First-principles data

Compound  Symmetry  System  Functional  Remark  Result
wurtzite BeO  -  Ge on the Be site, defects of charge +2 at 1 × 10²⁰ cm⁻³, no scattering by free electrons or holes  HSE06 (partly with r²SCAN force constants) + T-matrix and Boltzmann transport  the same calculation in r2SCAN missed its lab check on dopants that give free carriers; the defect's scattering is probably a little low  average inverse relaxation time for phonon-defect scattering at 3 THz 5.4 ns⁻¹; average inverse relaxation time for phonon-defect scattering at 4 THz 38 ns⁻¹; average inverse relaxation time for phonon-defect scattering at 6 THz 360 ns⁻¹; average inverse relaxation time for phonon-defect scattering at 8 THz 110 ns⁻¹; average inverse relaxation time for phonon-defect scattering at 12 THz 89 ns⁻¹; average inverse relaxation time for phonon-defect scattering at 16 THz 160 ns⁻¹
gas-phase reaction SiCl(CH3)3 + cyclo[CH2SiH2CH2SiH2] → Si(CH3)3(CH2SiH2CH2SiH2Cl)  -  second reactant: a molecular model of a carbosilane ring of two Si; surface modeled: a low-k organosilicate  ωB97M-V//ωB97X-D3(BJ)  not checked against measurements; another of the model's groups binds in the highest saddle, which may lie too low  enthalpy of activation at 298 K (singlet pathway, from separated reactants) 191.7 kJ mol⁻¹
a-Si₃N₄ with 4.3 NH₂/nm² and 4.3 NH/nm²  -  reaction Co(CO)3(NO) → Co(CO)2(NO)* + CO, 1.16 nm² periodic slab model  HSE06-D3(BJ)//r²SCAN+rVV10  r2SCAN+rVV10 missed its lab check on barriers; its edge-sharing tetrahedra may be unusually reactive; its electronic state is in doubt; one patch of a glass that a learned potential made; the slab has a lower form  ΔE‡ relative to the separated reactants 0.39 eV
single gas-phase pair of neutral N and I atoms  -  lowest-energy electronic solution found, head-on encounter, energy as E_CM  scalar-relativistic r²SCAN  not checked against measurements  classical turning point at 1 eV 1.557 angstrom; classical turning point at 3 eV 1.487 angstrom; classical turning point at 10 eV 1.346 angstrom; classical turning point at 30 eV 1.165 angstrom; classical turning point at 100 eV 0.921 angstrom; classical turning point at 300 eV 0.676 angstrom
Mo(110), with half a layer of O in threefold hollows (2×1)  -  N atom (in C2H6N; bonded to 2 C, and to 2 Mo of the surface) of the adsorbed product of the step Ti(NMe2)4 → Ti(NMe2)3* + NMe2*, coverage 0.89 per nm²  RPBE ΔSCF on r²SCAN+rVV10 geometries  not checked against measurements; the product may have lower forms  N 1s binding energy shift with respect to N bound to 2 C and one Ti in gas-phase TDMAT (work function of the adsorbate-free surface added) 0.44 eV
aqueous cleavage of the Si-H bond of Si(SiH3)3-H (a cluster model of silicon) by F⁻ with NH4⁺  -  3 extra explicit H2O, [preassociated etchant] = 1 M, associative mechanism  LC-ωPBE-D3(BJ)/SMD//B3LYP-D4  this method missed its lab check  Gibbs free energy of activation ΔG‡ at 25 °C for the greatest climb from the reactants or any previously reached minimum 106.0 kJ mol⁻¹; decadic logarithm of the Eyring–Polanyi rate per bond in s⁻¹ at 25 °C with the pre-formed etchant complex at 1 mol dm⁻³ -5.8
amorphous multicomponent oxide with In, Ga and Zn cations in a mole ratio of 5:1:3  -  O atom (bonded to 3 In and 1 Zn at 1.99 to 2.31 Å), defect-free, melt-quenched sample 2  r2SCAN  such values missed their lab check; a learned potential made the glass  electric quadrupole coupling constant C_Q of the O-17 nucleus 1.93 MHz; asymmetry parameter η of the electric field gradient tensor 0.40
Ru(0001), with a quarter layer of O in hcp hollows (2×2)  -  F atom (bonded to Ta, and to Ru of the surface) of intact adsorbed TaF5, coverage 0.99 per nm²  PBEsol ΔSCF on r²SCAN+rVV10 geometries  not checked against measurements  chemical shift ΔE_b of the F 1s photoelectron line against TaF₅ vapour (F on Ta, 1.88 Å from its non-hydrogen neighbour) once the substrate's work function before adsorption is added -2.74 eV
Ag₅Sr  P6/mmm  single-crystalline, (101̄1) top surface, I ∥ [1̄21̄0], specularity parameter p = 0 at all surfaces  r²SCAN + a Boltzmann size-effect model  not checked against measurements; its bulk resistivity comes from a calculation that missed its lab check  resistivity of a 5 nm wide square wire at 295 K 36.0 μΩ·cm; resistivity of a 10 nm wide square wire at 295 K 23.4 μΩ·cm; resistivity of a 20 nm wide square wire at 295 K 16.8 μΩ·cm
an isolated pair of neutral La and Tl atoms  -  lowest electronic state found, classical scattering by the repulsive part of the potential, by centre-of-mass energy  scalar-relativistic MP2  not checked against measurements  diffusion cross-section Q⁽¹⁾ at E = 100 eV 6.26 Å²; diffusion cross-section Q⁽¹⁾ at E = 300 eV 4.02 Å²
D0c AlPt₃  -  structure optimized with r2SCAN  HSE06 + Boltzmann transport with a constant mean free path  the same calculation in r2SCAN missed its lab check; the lattice has imaginary phonons at 295 K in one or more functionals; the mean Hall coefficient's sign depends on the scattering that is assumed  low-field ordinary Hall constant at 295 K for a field applied along the a direction (positive if hole-like) -0.193 ×10⁻¹⁰ m³/C; ordinary Hall resistivity per unit field ρ_H/B at 295 K for weak B along c (negative for electron-like conduction) 0.254 ×10⁻¹⁰ m³/C; ordinary ⟨R_H⟩ (295 K, B → 0, orientation average) -0.044 ×10⁻¹⁰ m³/C
SiH3N(C(CH3)(NCH(CH3)2))(CH(CH3)2) adsorbed on Ni-terminated δ-Ni2Si(100) (axes b < a < c)  -  -  detailed balance with unit sticking on r²SCAN+rVV10//rev-vdW-DF2  the same calculation in rev-vdW-DF2 missed its lab check on binding energies  base-10 logarithm of the desorption rate constant in s⁻¹ at 200 °C -13.8; base-10 logarithm of the desorption rate constant in s⁻¹ at 300 °C -7.9; base-10 logarithm of the desorption rate constant in s⁻¹ at 400 °C -3.8
SiCl₄ adsorbate on Si(111) with a complete Si–F termination layer  -  molecular adsorption, coverage 0.87 nm⁻²  r²SCAN+rVV10  an idealized termination  shortest non-bonded adsorbate Si to surface F distance 3.26 angstrom; largest adsorption-induced change in Si-Cl bond length 0.002 angstrom
amorphous SiO₂ with 4.1 OH per 100 Å² of surface  -  reaction O-[C4H12NSi]* + MoOCl4 → O-MoCl4(O[C4H12NSi])* at a full inhibitor layer of bis(dimethylamino)dimethylsilane (bound by SiMe2(NMe2)2 + H* → SiC4H12N* + C2H7N; 2.1 per nm²), 1.45 nm² supercell, gas pressure 10 Pa  transition-state theory on rev-vdW-DF2//r²SCAN+rVV10  not checked against measurements; its electronic state is in doubt; one patch of a glass that a learned potential made; the adsorbed precursor is ionized, so this holds only at about one per cell; the product can fall back, so it assumes a further step that takes 1 s; the slab has a lower form; with estimated vibrations  log10 of net reaction events per site per second at 250 °C, disregarding competing reactions -15.6; log10 of net reaction events per site per second at 400 °C, disregarding competing reactions -14.5; log10 of net reaction events per site per second at 550 °C, disregarding competing reactions -14.4
an interstitial O2 molecule in amorphous In-Ga oxide (In:Ga = 1:1)  -  -  DD-PBE0  a learned potential made the glass; not checked against measurements, and a related check on crystals missed  standard deviation over sites beside voids of the effective correlation energy U 0.54 eV
bare W(110) slab  -  reaction [C4H12NSi]* + HfCp(NMe2)3 → NMe2* + [C4H12NSi]Hf(C5H5)(NMe2)2* (HfCp(NMe2)3 = (cyclopentadienyl)tris(dimethylamido)hafnium) at a full inhibitor layer of bis(dimethylamino)dimethylsilane (bound by SiMe2(NMe2)2 → SiC4H12N* + C2H6N*; 1.3 per nm²), 1.48 nm² supercell, gas pressure 10 Pa  transition-state theory on optB88-vdW//r²SCAN+rVV10  not checked against measurements; from a constrained structure, not a true saddle; the final products' energy is unknown; with estimated vibrations  log10 of net reaction events per site per second at 150 °C, disregarding competing reactions -44.7; log10 of net reaction events per site per second at 250 °C, disregarding competing reactions -37.5; log10 of net reaction events per site per second at 350 °C, disregarding competing reactions -32.6